DFT results

| Formula | Symmetry | System | Method | Result |
|---|---|---|---|---|
| SrMgB2O5(100) surface | No. 14 | outermost layer O, subsurface O and MgB | DFT-r2SCAN | displacement of surface oxygen atoms away from the middle of the slab 0.04 Å |
| SrGeWO6(11-20) surface | No. 149 | outermost layer a half layer of O, subsurface a half layer of O and O | DFT-r2SCAN | displacement of surface oxygen atoms away from the middle of the slab -0.34 Å |
| LaP7(011) surface | No. 14 | outermost layer P (out of LaP2), subsurface a half layer of P, 2 P, LaP (out of LaP2) and 2 P | DFT-r2SCAN | displacement of surface phosphorus atoms away from the middle of the slab 0.23 Å |
| La2GeS(101) surface | No. 141 | outermost layer LaS, subsurface LaGe | r2SCAN+rVV10 | displacement of surface sulfur atoms away from the middle of the slab -0.08 Å; displacement of surface lanthanum atoms away from the middle of the slab -0.12 Å |
| La2(SO4)3(001) surface | No. 15 | outermost layer a half layer of O, subsurface O | DFT-r2SCAN | displacement of surface oxygen atoms away from the middle of the slab 0.05 Å |
| Ti5Te4(100) surface | No. 87 | outermost layer Te, subsurface Ti | DFT-r2SCAN | displacement of surface tellurium atoms away from the middle of the slab -0.01 Å |
| Ca2Pt2Ga3Sn(010) surface | No. 8 | outermost layer Ca2Pt2Ga3Sn, subsurface Ca2Pt2Ga3Sn | DFT-r2SCAN | displacement of surface calcium atoms away from the middle of the slab 0.04 Å; displacement of surface platinum atoms away from the middle of the slab -0.15 Å; displacement of surface gallium atoms away from the middle of the slab 0.01 Å; displacement of surface tin atoms away from the middle of the slab 0.24 Å |
| Ba3PtS2 | Immm | (010) surface, ending in Ba3PtS2 over Ba3PtS2 | r2SCAN+rVV10 | displacement of surface sulfur atoms away from the middle of the slab -0.04 Å; displacement of surface barium atoms away from the middle of the slab -0.07 Å; displacement of surface platinum atoms away from the middle of the slab -0.07 Å |
| BaPdF4(001) surface | No. 140 | outermost layer a half layer of Pd, subsurface 2 F | DFT-r2SCAN | displacement of surface palladium atoms away from the middle of the slab -1.10 Å |
| Y2CSe | R-3m | (0001) surface, ending in half a plane of Se over Y | DFT-r2SCAN | displacement of surface selenium atoms away from the middle of the slab -0.14 Å |
| Ho2FeC4(010) surface | No. 72 | outermost layer Ho, subsurface C | DFT-r2SCAN | displacement of surface holmium atoms away from the middle of the slab -0.12 Å |
| AgScSe2(10-11) surface | No. 164 | outermost layer a half layer of Ag, subsurface Se | DFT-r2SCAN | displacement of surface silver atoms away from the middle of the slab -1.44 Å |
| Ti5C4N(10-11) surface | No. 166 | outermost layer a half layer of N, subsurface Ti | DFT-r2SCAN | displacement of surface nitrogen atoms away from the middle of the slab -0.23 Å |
| PbCl2-type BaBrCl(100) surface | - | outermost layer Cl, subsurface Br | r2SCAN+rVV10 | displacement of surface chlorine atoms away from the middle of the slab -0.28 Å |
| Y4C7(010) surface | No. 14 | outermost layer Y, subsurface Y and C | DFT-r2SCAN | displacement of surface yttrium atoms away from the middle of the slab -0.18 Å |
| tetragonal SnO(102) surface | - | outermost layer SnO, subsurface SnO | r2SCAN+rVV10 | displacement of surface tin atoms away from the middle of the slab 0.01 Å; displacement of surface oxygen atoms away from the middle of the slab -0.07 Å |